First-principles data

Crystal; Case; Theory; Remark; Quadrupole coupling C_Q of ¹⁷O [MHz]
amorphous phase of InGaZnO₄ (3 K/ps quench); O atom (bonded to 1 In, 1 Ga and 2 Zn at 1.85 to 2.35 Å), sample 7, generated by quenching, no defect introduced; LAK on r²SCAN geometries; "such values missed their lab check; a learned potential made the glass"; -2.68